Simulation summary

Task: estimate the r²SCAN result for Zn₄Mg₄La₅ in I4/m, no. 87 (remark: metallic, and in good metals electrons carry most of the heat).
Answer: bulk-to-shear modulus ratio 2.33, longitudinal wave speed c_L 3.60 km s⁻¹, shear-wave speed c_s 1.88 km s⁻¹, Debye velocity 2.10 km s⁻¹, T_D 210 K and κ_min 0.46 W/(m·K)

Task: estimate the r2SCAN+rVV10 result for YLa₅P₆ in C2/m, no. 12.
Answer: shortest Y–P distance 2.93 angstrom and shortest La–P distance 2.99 angstrom

Task: estimate the GW (G0W0@r2SCAN) result for InBa₂O₃Br in P4/nmm, no. 129.
Answer: calculated VBM–CBM gap 3.70 eV

Task: estimate the r2SCAN + spin-orbit coupling result for CaKRbCl₄ in I4mm, no. 107.
Answer: spin splitting ΔE_VB 0.00 meV and spin splitting Δ_CB 0.00 meV